Calculated properties

[HSE06 ΔSCF on r2SCAN+rVV10 geometries] pristine α-Al2O3(0001), C atom (bonded to H, 2 C and Mg; C-C 1.41 to 1.42 Å, C-Mg 2.46 Å; one of 2 alike) of intact adsorbed MgCp2, coverage 0.73 per nm² (remark: not checked against measurements; partly dissociated, with a bond stretched by over 18%): core-level C 1s binding-energy shift (relative to C bonded to H, 2 C and Mg in gaseous MgCp2) = -0.64 eV